compound  symmetry  functional  result
CrSn2V3(PO4)6  P1, triclinic  r2SCAN+U  formation enthalpy -2.39 eV per atom
Bi2ZnO6  P-31m, trigonal  r²SCAN  effective mass of electrons 0.12 m0
EuPtAl2Ge  I4mm, tetragonal  r²SCAN  ⟨q_Bader⟩(Eu) 1.37 e; ⟨q_Bader⟩(Pt) -3.11 e; ⟨q_Bader⟩(Al) 1.73 e; ⟨q_Bader⟩(Ge) -1.72 e
CaYBi  I4/mmm, tetragonal  r2SCAN+rVV10  volume scaling exponent of the magnetic moment 0.09; bulk modulus under hydrostatic loading 41.7 GPa